[LDA] monoclinic Ta4NbW3C4 (space group Pm, #6): N(E) within ~0.4 eV of E_F = 0.366 states/eV per atom
[PBEsol] orthorhombic Sc2HfO5 (space group Cmc21, #36), -2.4% uniaxial strain along [100] (remark: doubtful): m_e* = 1.76 m₀
[PBE+D3(BJ)] In3GaSe3S (space group P3m1): hole effective mass (harmonic mean over directions) = 0.154 m₀
[PBE] trigonal AlBNP (space group P3m1, #156), -2% biaxial strain in the (0001) plane: average volume per atom = 11.2 A^3/atom
[PBEsol] K2MgO2 (space group Immm): D_calc = 2.493 g cm⁻³, mean NN distance = 2.264 Å, unit-cell parameter a = 3.092 Å, unit-cell parameter b = 5.255 Å, lattice parameter c = 11.03 Å, mean distance between the magnesium site and the 4 closest atoms = 2.060 Å
[PBEsol] rhombohedral yttrium oxide (space group R-3c, #167) (remark: doubtful: it includes the strain energy of another functional's geometry): E_f = -3.60 eV per atom; vs expt.: Y2O3 (Ia-3): formation enthalpy = -1906.7 kJ/mol
[PET-MAD-S 1.6+D3(BJ) (machine-learned potential)] rhombohedral Al3V3N8 (space group R-3m, #166): elastic modulus C44 = 121.9 GPa
[RPBE] nantokite (copper(I) chloride), -1% uniaxial strain along [001]: lowest zone-center optical phonon frequency (negative if imaginary) = 101.5 cm⁻¹
[PBEsol] orthorhombic Ni3Cu3Sn2 (space group Pmm2, #25), +0.5% uniaxial strain along [001]: N(E) within ~0.2 eV of E_F = 0.513 states/eV per atom, E_strain = 0.114 meV/atom, σ (uniaxial, tension positive) = 0.579 GPa
[RPBE] tetragonal YSi2TaO8 (space group I-4, #82) (remark: doubtful): m_e* = 4.20 m₀
[PBE] SnSiWO6 (space group R3): unit-cell parameter a = 5.479 Å, lattice parameter c = 13.85 Å, D_calc = 5.903 g cm⁻³, mean NN distance = 1.857 Å, shortest O–X distance (X in the first shell) = 1.803 Å, largest O–ligand distance in the first coordination shell = 1.871 Å
[LDA] scheelite-type NaO4I (space group I41/a), +3% biaxial strain in the (001) plane, other dimensions held (remark: doubtful): hole effective mass (harmonic mean over directions) = 5.949 m₀
[PBEsol] tetragonal ordered Ga0.5Al0.5P (space group P-4m2, #115): bulk elastic modulus = 86 GPa
[LDA] TiVS3Se (space group P3m1), on the lattice of TiMoS3Se: calculated band-gap energy = 0.00 eV
[PBEsol] tetragonal NaSr2SiI (space group P4mm, #99), +2% uniaxial strain along [001], other dimensions held (remark: without LO-TO splitting): top zone-centre optical mode = 251 cm⁻¹
[PBE] Nb2CN (space group P3m1), -1.5% biaxial strain in the (0001) plane (remark: doubtful): mean Fermi velocity ⟨v_F⟩ = 3.515 10⁵ m/s